DFT results

* WRu5Si4 [P4/mmm]: PET-MAD-S 1.6 (machine-learned potential) average volume per atom 12.8 Å3/atom
* NaHg2GaTe4 [I-42m]: mBJ electron band mass 0.11 mₑ
* Al4Ga4P3As4Sb [Pm]: PBEsol electron band mass 0.15 mₑ
* K2Rb2SSe [P4mm]: AK13 optical transition energy (median) 8.172 eV